{"formula": "gas-phase proton-transfer reaction SnHCl + H2 → SnH2 + HCl", "xc": "CCSD(T)//ωB97X-D3(BJ)", "remark": "the same calculation in ωB97M-V missed its lab check on activation energies; the saddle lies below the separated products; its basis overbinds saddles with such heavy atoms, so the barrier is probably too low", "ΔH‡ (298 K, singlet path, vs. separated reactants) [kJ/mol]": 111.2}
{"formula": "the reaction RuCl2(CO)3* + H* → RuCl(CO)3* + HCl* on Al-terminated RuAl(100) precovered with 13.0 H per nm²", "case": "1.07 nm² cell", "xc": "RPBE//rev-vdW-DF2", "remark": "the layer rearranges into a higher form than its reference, and a lower one may exist; it may split as it lands; only an estimate, as no saddle converged", "reaction barrier referenced to the separately adsorbed reactants [eV]": 2.32}
{"formula": "(101) surface of α-cristobalite SiO2 with 4.9 Q³ silanols/nm²", "case": "band of the Si-O stretch of O bonded to Ru and Si (one mode per cell) at the reacting site before the step O-Ru(C5H5)* + H2O + H2O → O-Ru(OH)* + CpH + H2O (earlier: RuCp2 binds at O-H and loses Cp as CpH), A_cell = 1.6 nm²", "xc": "rev-vdW-DF2", "remark": "such values missed their lab check in r2SCAN+rVV10", "harmonic vibrational wavenumber ν̃ [cm⁻¹]": 981}
{"formula": "clean Al(111) single-crystal surface", "case": "ordered monolayer of the sulfonic acid C8H18O3S (R-SO3H → RSO3* + ½ H2, R = octyl), Γ = 4.84 molecules nm⁻², 1/cell", "xc": "r2SCAN+rVV10 on rev-vdW-DF2 geometries", "remark": "not checked against measurements", "substrate work function before coating [eV]": 4.21}